Calculated properties

When LaCu3Cr4O12 (Im-3) is calculated with r2SCAN+U, the formation energy is -2.0 eV per atom.
When Hg7Cd24TaTe32 (mercury cadmium tantalum telluride) (P-42m) is calculated with r2SCAN+rVV10, the formation energy is -0.4 eV per atom.
We ran vdW-DF-cx on Bi4SiSe7 (P-3m1) and found that its formation energy is -0.3 eV per atom.
We ran r2SCAN on the Sr-Pd-In compound Sr2PdIn3 (Cm) and found that its formation energy is -0.6 eV per atom.
We ran r2SCANh on CaZnO2 (calcium zinc oxide) (Pnma) and found that its formation energy is -2.4 eV per atom.
When Hf5Hg3 (I4/mcm) is calculated with r2SCAN, the formation energy is -0.1 eV per atom.
We ran HSE06+D3 on α-bismuth(III) oxide (P21/c) and found that its formation energy is -1.2 eV per atom. In experiments on it, the formation enthalpy is -135.5 kcal/mol.
When Sc3S4 (scandium sulfide) (C2/m) is calculated with r2SCAN, the formation energy is -2.2 eV per atom.
When Li2ZrTeO6 (R3) is calculated with r2SCAN, the formation energy is -2.3 eV per atom.
We ran PBEsol on LaZn3Ge (lanthanum zinc germanide) (Cmcm) and found that its formation energy is -0.5 eV per atom.
We ran r2SCAN+rVV10 on KBiO2 (C2/c) and found that its formation energy is -1.5 eV per atom.
We ran r2SCAN on MgSi (magnesium silicide) (P21/m) and found that its formation energy is 0.0 eV per atom.